Crystal  Symmetry  Theory  Computed minimum direct band gap [eV]
Ba2TlReO6  Fm-3m  LAK  0.752